DFT results

barium metatantalate (C2/m), (110) facet, 14.3 Å slab by HSE06 → computed band gap 5.8 eV; vs experiment: bulk BaTa2O6 (orthorhombic): band gap 4.1 eV
manganese aluminum (Pm-3m) by r2SCAN+rVV10 → density of states within about 0.4 eV of the Fermi level 0.512 states/eV per atom, spin polarisation near the Fermi level -37.59 %, largest spin moment on one atom 3.347 μB; vs experiment: MnAl (τ, P4/mmm): ordered moment 1.94 μB (for Mn)
BaZrN2 (P4/nmm), (100) facet, 6.2 Å slab by MACE-MPA-0 (machine-learned potential) → surface energy 1.0 J/m2
niobium hemicarbide (P-3m1), Fe-for-Nb substitution (Fe_Nb), substitution level 1/18 by r²SCAN → density of states within about 0.4 eV of the Fermi level 0.467 states/eV per atom
In5GaP2Sb4 (Cm) by PBEsol (remark: doubtful: it relaxed to a cell whose proportions differ from the given one's by over 8%) → density of states within about 0.4 eV of the Fermi level 0.066 states/eV per atom
BaCrS3 (P6_3/mmc), Sb-for-Cr substitution (Sb_Cr), substitution level 1/6 by LDA → density of states within about 0.4 eV of the Fermi level 0.427 states/eV per atom, spin polarisation near the Fermi level 66.63 %, net spin moment of the cell 8.994 μB, largest spin moment on one atom 1.922 μB
YPd3Se4 (Pm-3n), neutral interstitial O atom (O_i), 32 atoms per supercell, pure elements as reference by r²SCAN → formation energy 1.9 eV
CaTiGe2O7 (C2), P-for-O substitution (P_O) (site 2 of 4), substitution level 1/21 by PBEsol → substitution energy 5.7 eV
Cd4FeOTeSe3 (P1) by PBEsol → net magnetic moment 0.4 μB/atom
ZrSnS3Se (Imm2), Nb-for-Sn substitution (Nb_Sn), substitution level 1/4 by HSE06 → computed gap between filled and empty levels 0.000 eV
Sc2Fe3Si (P6_3/mmc), (10-10) facet, 4.2 Å slab by r²SCAN → work function 3.3 eV
BaSrCu2Si2, (11-20) film, about 8 Å thick, with Cs for the outermost Ba by HSEsol+SOC (remark: doubtful: this k-mesh is coarse for a metal) → work function 3.0 eV
BeZnTe2 (P-4m2), neutral Be vacancy defect (Vac_Be), 32 atoms per supercell, pure elements as reference by r²SCAN → formation energy 2.3 eV
RhPt2, slab cut parallel to the (001) plane, slab thickness of about 12 Å by LDA → density of states within about 0.2 eV of the Fermi level 1.930 states/eV per atom
Bi4S5Se (C2/m), (010) facet, 4.0 Å slab by PBEsol → electron affinity 4.2 eV
FeCo5Au2N2 (I4/mmm) by PBEsol → density of states within about 0.4 eV of the Fermi level 1.009 states/eV per atom, spin polarisation near the Fermi level -61.93 %, largest spin moment on one atom 2.406 μB, magnetocrystalline anisotropy (positive for an easy axis) -0.054 meV/atom, magnetocrystalline anisotropy per volume (positive for an easy axis) -0.799 MJ/m³, orbital moment of the most magnetic element 0.054 μB